1. aqueous [Bi(C2H6O7P2)(H2O)6]⁺, dodecahedral, singlet, ligand bound by 2 phosphoryl O, protonated at alcohol O and phosphoryl O ×2; ligand, in any protonation state: 1-hydroxyethane-1,1-diphosphonate: B3LYP-D4/C-PCM with 12 explicit outer waters average Bi–O(phosphoryl) bond length 2.321 Å, ⟨r(Bi–OH2)⟩ 2.595 Å, number of solute–outer water hydrogen bonds with the solute as donor 12, hydrogen-bond number N<sub>HB</sub> (donor: outer waters, acceptor: solute) 7